Simulation summary

bond-breaking step MoOCl4* → MoCl4* + O* on hydrogen-precovered molybdenum (321), 10.8 H nm⁻², 1.11 nm² cell | r2SCAN+rVV10//rev-vdW-DF2 (remark: the same calculation in rev-vdW-DF2 missed its lab check on clean surfaces' barriers; it may split as it lands; the barrier may be too high, as the path starts above the reactants' lowest state; the layer rearranges into a higher form than its reference, and a lower one may exist; further bonds break past the saddle) | forward activation barrier from the adsorbed reactant 0.39 eV
a-InGaZnO4 obtained at a quenching rate of 270 K ps⁻¹, In atom (bonded to 5 O; 3.99 Å from the defect) at an O vacancy (charge 0; the missing O was bonded to 2 In and 1 Zn; nearest metals Zn at 1.7 Å, In at 1.8 Å, In at 2.3 Å, Ga at 3.2 Å and Ga at 3.2 Å) | LAK on r2SCAN geometries (remark: such values missed their lab check, which had only other elements; a learned potential made the glass) | nuclear quadrupole interaction constant C_Q(¹¹⁵In) 199 MHz
uncovered Cu(111) vs. NH2/NH-terminated amorphous Si3N4 (4.3 and 4.3 per nm² respectively), initial uptake of trimethylaluminium with no inhibitor, precursor at 10 Pa | transition-state theory on r2SCAN+rVV10 (no better than guessing on published processes) (remark: this method missed its lab check on sticking probabilities; first steps on ideal surfaces, not a film's selectivity; one patch of a glass that a learned potential made; the limits are for a further step that takes 1 s or no time; the slab has a lower form; this approach missed its lab check on selectivity; uptake on Cu(111) may be too high) | minimum log10 ratio of the uptake rate on Cu(111) to that on Si3N4 at 150 °C -2.6 | minimum log10 ratio of the uptake rate on Cu(111) to that on Si3N4 at 250 °C -2.6 | minimum log10 ratio of the uptake rate on Cu(111) to that on Si3N4 at 350 °C -2.0 | upper bound on log10 of the uptake-rate ratio, Cu(111) to Si3N4, at 150 °C 0.0 | upper bound on log10 of the uptake-rate ratio, Cu(111) to Si3N4, at 250 °C 0.4 | upper bound on log10 of the uptake-rate ratio, Cu(111) to Si3N4, at 350 °C 1.2
amorphous In-Ga-Zn oxide (In:Ga:Zn = 2:2:1), O atom (bonded to 1 In and 2 Ga; 3.86 Å from the defect) at interstitial H (charge -1; as H on metal; nearest metals In at 1.7 Å, Ga at 2.5 Å, Ga at 2.6 Å, Zn at 3.2 Å and Ga at 3.3 Å) | HSE06 on r2SCAN geometries (remark: such values missed their lab check; a learned potential made the glass; usually not the lowest form at this charge; includes a lasting rearrangement of the glass) | ¹⁷O C_Q 4.83 MHz
TiAl3 (I4/mmm, tetragonal), gold dopant on a titanium site | DFT (r2SCAN) | net Bader charge of gold -2.14 e | atomic magnetic moment of gold 0.0 μ_B | Ω_rel 1.8 Å3 | closest Au-Al contact 2.71 Å
a-Al2O3 (7.2 OH/nm²), reaction HCOOH → CHO2* + H*, 1.11 nm² cell, gas at 10 Pa | transition-state theory on rev-vdW-DF2//r2SCAN+rVV10 (remark: this method missed its lab check on sticking probabilities; includes a surface proton's move; no saddle was found; one patch of a glass that a learned potential made; the product can fall back, so it assumes a further step that takes 1 s; the slab has a lower form) | log10 of the site-normalised net rate (s⁻¹) at 150 °C, parallel reactions not considered 1.3 | log10 of the site-normalised net rate (s⁻¹) at 250 °C, parallel reactions not considered -1.6 | log10 of the site-normalised net rate (s⁻¹) at 350 °C, parallel reactions not considered -3.5 | log10 of the site-normalised net rate (s⁻¹) at 450 °C, parallel reactions not considered -4.9
Ruddlesden-Popper Ca3Ti2O7, (001) film at -2% biaxial strain, space group Cmc21, the ideal Ruddlesden-Popper cell's axes a ≤ b | DFT (LDA) (remark: the same calculation in PBEsol on the r2SCAN+rVV10 structure missed its lab check) | a-axis high-frequency permittivity ε_∞ 5.64 | high-frequency relative permittivity ε_∞ in the b direction 5.64 | high-frequency relative permittivity parallel to the c axis 5.29
amorphous InGaZnO4 with an amorphous HfO2 overlayer, O atom (bonded to 1 H at 0.97 Å, 1 Zn at 2.03 Å and 2 In at 2.12 to 2.33 Å; bonded to the added H; 5.4 Å into the amorphous InGaZnO4 from the interface) at Al on Ga's site with added H (charge +1; 6.1 Å into the amorphous InGaZnO4 from the interface) in a stack | HSE06 ΔSCF (remark: atoms' shifts narrowly missed their lab check; one small model of the interface) | O 1s core-level shift relative to the same atom in the defect-free structure 2.67 eV